crystal, symmetry, method, remark, lowest optical phonon frequency at Γ (imaginary shown as negative) [1/cm]
CoRhAl5, R3m, PET-OMat-S (machine-learned potential), -, 52.08
Zr2CrAg, P4/mmm, MACE-MPA-0 (machine-learned potential), doubtful: it relaxed to a cell whose proportions differ from the given one's by over 8%, 79.34
zavaritskite (bismuth oxyfluoride), -, PET-OMat-S (machine-learned potential), -, 67.32
Mn2Pb, P-62m, MACE-MPA-0 (machine-learned potential), -, 23.52
Co5Fe3, Cmmm, DFT-LDA, -, 96.83
Co₇Ni₂Cu, P3m1, SevenNet-l3i5 (machine-learned potential), -, 39.12
Mg₂PdAl, P6₃/mmc, HISS, -, 88.23
Pt₂BiN₃, P2₁, PET-MAD-S 1.6 (machine-learned potential), -, 46.02